DFT results

When tin at a substitutional site adjacent to the vacancy in C (space group Fd-3m, no. 227) (in its lowest form at each charge) is calculated with DFT (r2SCAN), the acceptor level (0/-) above Ev is 1.88 eV, the pressure dependence of the (0/-1) level above EV, d(ET − EV)/dP is 3 meV/GPa and the rate of change with pressure of EC − ET for the (0/-1) level is 2 meV/GPa.
We ran hybrid DFT (HSE06) on gallium-site silver in zinc-blende GaP (space group F-43m, no. 216) (net spin 3 μB at charge +1 and 2 μB at charge 0) (remark: the spin is unsure) and found that its donor level (+/0) above Ev is 0.02 eV and its donor level (+/0) below Ec is 2.24 eV.